* indium aluminum antimonide InAlSb2 (P-4m2, No. 115), ε_biax = +2% in the (001) plane: PBEsol theoretical band gap 0.4 eV
* Si3CSn2 (Imm2): PET-OMAD-S (machine-learned potential) enthalpy of formation 0.4 eV atom⁻¹
* zinc gallium oxide Zn2Ga2O5 (R3m, No. 160): r2SCAN theoretical lowest direct bandgap 1.729 eV
* Mo2GeN (P63/mmc, No. 194): r2SCAN enthalpy of formation -0.1 eV atom⁻¹